Computed values

According to PW6B95-D3(BJ)//ωB97X-D3(BJ), the homogeneous gas-phase protolytic reaction between Rh(CH$_3$O)F$_5$ and CH$_3$OH producing Rh(CH$_3$O)$_2$F$_4$ and HF (remark: the same calculation in ωB97M-V missed its lab check on activation energies; spin-contaminated; a ground state's spin is unsure) has an activation enthalpy at 298 K (from separated reactants, doublet path) of 54.5 kJ/mol.
At the PW6B95-D3(BJ)//ωB97X-D3(BJ) level, the gas-phase protolysis Rh(EtCp)(CO)2 + HCOOH → Rh(HCOO)(CO)$_2$ + EtCpH (EtCpH: 1-ethylcyclopentadiene) (remark: the same calculation in ωB97M-V missed its lab check on activation energies; part of the path wasn't followed, so the barrier may be higher) shows an activation enthalpy at 298 K (from separated reactants, singlet path) of 96.0 kJ/mol.
At the PW6B95-D3(BJ)//ωB97X-D3(BJ) level, the ligand-exchange pathway from AlH(CH$_3$)$_2$ + SiCl(CH$_3$)$_3$ to AlH(CH$_3$)Cl + Si(CH$_3$)$_4$ in the gas phase (remark: not checked against measurements) shows an activation enthalpy at 298 K (from separated reactants, singlet path) of 72.8 kJ/mol.
According to r2SCAN-D4//ωB97X-D3(BJ), the gas-phase abstraction Co(EtCp)2 + OH → Co(cyclo[C(CH2CH2)CHCHCHCH])(EtCp) + H2O (remark: the same calculation in ωB97M-V missed its lab check on activation energies) has an activation enthalpy at 298 K (from separated reactants, triplet path) of -32.1 kJ/mol.
At the PBE0-D3(BJ)//ωB97X-D3(BJ) level, the gas-phase addition Nb((CH$_3$)$_3$CN)(N(CH$_3$)$_2$)3 + SiH$_2$Cl$_2$ → Nb(SiH$_2$ClNC(CH$_3$)$_3$)(N(CH$_3$)$_2$)3Cl (remark: not checked against measurements; a far lower saddle may exist) shows an activation enthalpy at 298 K (from separated reactants, singlet path) of -13.7 kJ/mol.
According to PW6B95-D3(BJ)//ωB97X-D3(BJ), the homogeneous gas-phase protolytic reaction between Sn(CH$_3$)$_4$ and CH$_3$CH$_2$OH producing Sn(CH$_3$CH$_2$O)(CH$_3$)$_3$ and CH$_4$ (remark: the same calculation in ωB97M-V missed its lab check on activation energies) has an activation enthalpy at 298 K (from separated reactants, singlet path) of 131.4 kJ/mol.
At the PW6B95-D3(BJ)//ωB97X-D3(BJ) level, the gas-phase allyl/chloride exchange between (C5H5)Ni(C3H5) and BCl$_3$, forming (C5H5)NiCl and BCl$_2$CH$_2$CHCH$_2$ (remark: not checked against measurements) shows an activation enthalpy at 298 K (from separated reactants, triplet path) of 65.3 kJ/mol.
At the r2SCAN-D4//ωB97X-D3(BJ) level, the ligand-exchange pathway from Al(CH$_3$)$_2$Cl + SiF$_4$ to Al(CH$_3$)ClF + SiF$_3$CH$_3$ in the gas phase (remark: not checked against measurements) shows an activation enthalpy at 298 K (from separated reactants, singlet path) of 29.1 kJ/mol.
At the r2SCAN-D4//ωB97X-D3(BJ) level, the gas-phase Ir(hfac)(CO)$_2$ + HCl oxidative addition yielding IrH(hfac)Cl(CO)$_2$ (hfac: hexafluoroacetylacetonate) (remark: the same calculation in ωB97M-V missed its lab check on activation energies) shows an activation enthalpy at 298 K (from separated reactants, singlet path) of 56.8 kJ/mol.
At the PW6B95-D3(BJ)//ωB97X-D3(BJ) level, the ligand-exchange pathway from MoHF$_5$ + SiH$_4$ to MoH$_2$F$_4$ + SiH$_3$F in the gas phase (remark: not checked against measurements; a lower saddle may exist) shows an activation enthalpy at 298 K (from separated reactants, singlet path) of 51.2 kJ/mol.
According to ωB97M-V//ωB97X-D3(BJ), the gas-phase ligand exchange B(CH3)3 + Si(CH3)3(N(CH3)2) → B(CH3)2(N(CH3)2) + Si(CH3)4 (remark: not checked against measurements) has an activation enthalpy at 298 K (from separated reactants, singlet path) of 134.2 kJ/mol.
According to PW6B95-D3(BJ)//ωB97X-D3(BJ), the homogeneous gas-phase protolytic reaction between Ti(CH$_3$O)F$_3$ and CH$_3$OH producing Ti(CH$_3$O)$_2$F$_2$ and HF (remark: the same calculation in ωB97M-V missed its lab check on activation energies; the saddle lies below the separated products) has an activation enthalpy at 298 K (from separated reactants, singlet path) of 21.5 kJ/mol.